compound; space group; functional; root-mean-square displacement of B along one axis at 0 K [Å]; root-mean-square displacement of O along one axis at 0 K [Å]
B6O; Cmcm; DFT-r2SCAN; 0.048; 0.046